Simulation summary

| compound | symmetry | system | functional | remark | result |
|---|---|---|---|---|---|
| orthorhombic Cs2In2Br3Cl3 | Fmm2, no. 42 | - | GGA-PBEsol | - | density ρ 4.048 g/cm³; average nearest-neighbor distance 2.884 Å; lattice parameter along the a axis 10.87 Å; b 11.39 Å; c lattice constant 11.15 Å; ⟨d⟩ from the In site to its 6 NNs 2.785 Å |
| tetragonal Na4RuO4 | I4/m, no. 87 | - | MACE-MPA-0 (machine-learned potential) | - | B_0 42 GPa |
| trigonal ordered PbSi0.5Ge1.5 | P3m1, no. 156 | - | SCAN | - | density of states N(E) averaged over approximately E_F ± 0.2 eV 0.147 states/eV per atom |
| Al3InAs4 | P-43m | +1% uniaxial strain along [110] | GGA-PBE | doubtful | average electronic part of the relative permittivity 10.90; n_∞ (orientational average) 3.302 |